At the DFT-HSE06 level, a (010)-oriented surface of PbSnS$_{2}$ (No. 12) (4.1 Å slab) shows a calculated smallest direct gap of 2.285 eV.
According to HSE06+D3(BJ), a sheet of Pt3TeS2Se3 (Cm) (2 layers) has a calculated smallest direct gap of 1.116 eV.
At the HSE12s+SOC level, a (100)-oriented surface of CdHgOSe (No. 29) (16.7 Å slab) shows a calculated smallest direct gap of 0.906 eV.
At the HISS level, CoPSe (P21/c) shows a calculated smallest direct gap of 1.990 eV and a directionally averaged hole effective mass (harmonic mean) of 0.321 m₀.
According to DFT (LDA), a (10$\bar{1}$1)-oriented surface of trigonal Li$_{2}$ZrF$_{6}$ (12.6 Å slab) has a calculated smallest direct gap of 6.351 eV.
According to DFT-HSE06, CdSnZnO$_{3}$ (No. 11) has a calculated smallest direct gap of 2.586 eV.
At the DFT-PBEsol level, a (100)-oriented surface of Rb$_{2}$AuCuTe$_{2}$ (No. 12) (8.0 Å slab) shows a calculated smallest direct gap of 1.280 eV.
At the DFT-HSE06 level, a (100)-oriented surface of CsNa$_{2}$TaS$_{4}$ (No. 121) (14.4 Å slab) shows a calculated smallest direct gap of 3.342 eV.
According to DFT-HSE06, a (010)-oriented surface of Sr$_{2}$Sc$_{2}$O$_{5}$ (No. 12) (8.2 Å slab) has a calculated smallest direct gap of 4.251 eV.
According to DFT-HSE06, a (11$\bar{2}$0)-oriented surface of Ba$_{2}$PI (No. 166) (7.0 Å slab) has a calculated smallest direct gap of 1.301 eV.
At the DFT-HSE06 level, a (110)-oriented surface of Ca$_{2}$Ta$_{2}$O$_{7}$ (No. 12) (10.9 Å slab) shows a calculated smallest direct gap of 5.663 eV.
At the HISS level, a (100)-oriented surface of Sn$_{2}$Te$_{5}$ (No. 12) (5.8 Å slab) shows a calculated smallest direct gap of 1.764 eV.
At the DFT-HSE06 level, a (100)-oriented surface of Mg$_{3}$SSe$_{2}$ (No. 71) (7.6 Å slab) shows a calculated smallest direct gap of 2.402 eV.
According to N12-SX, a (001)-oriented surface of SrLa$_{2}$SnO$_{6}$ (No. 14) (12.0 Å slab) has a calculated smallest direct gap of 3.483 eV.
According to BLYP+D3(BJ), a (100)-oriented surface of Mg$_{3}$Hg$_{2}$Se$_{5}$ (No. 119) (6.4 Å slab) has a calculated smallest direct gap of 1.328 eV.
At the DFT-HSE06 level, a (010)-oriented surface of KBr$_{2}$ (No. 12) (9.8 Å slab) shows a calculated smallest direct gap of 3.324 eV.
According to DFT-HSE06, a (11$\bar{2}$0)-oriented surface of BaMoSbO$_{6}$ (No. 149) (10.8 Å slab) (remark: doubtful: the cells may differ in a second way, such as a distortion that only some of them made, so their differences needn't come from the stated change) has a calculated smallest direct gap of 2.870 eV.
At the HSE12s level, a 2D sheet of LaAuSTe (No. 166) (2 ML) (remark: doubtful) shows a calculated smallest direct gap of 0.385 eV.
According to DFT-HSE06, a (001)-oriented surface of CsAlTe$_{2}$ (No. 15) (11.9 Å slab) has a calculated smallest direct gap of 3.138 eV.
According to rMS-RPBEl, a (11$\bar{2}$0)-oriented surface of BaSrCl$_{4}$ (No. 166) (10.0 Å slab) has a calculated smallest direct gap of 5.332 eV.
At the DFT-PBEsol level, the (11-20) surface of MgCuAs (P3m1) (6.2 Å film) shows a calculated smallest direct gap of 0.331 eV.
At the HSE06+D3 level, a 2D sheet of Mo$_{4}$S$_{5}$Se$_{2}$Te (No. 6) (2 ML) shows a calculated smallest direct gap of 1.607 eV.
According to DFT-HSE06, Al$_{5}$P$_{2}$Sb$_{3}$ (No. 160) has a calculated smallest direct gap of 1.013 eV.
According to HISS, a (110)-oriented surface of MgZnS$_{2}$ (No. 122) (3.9 Å slab) has a calculated smallest direct gap of 4.660 eV.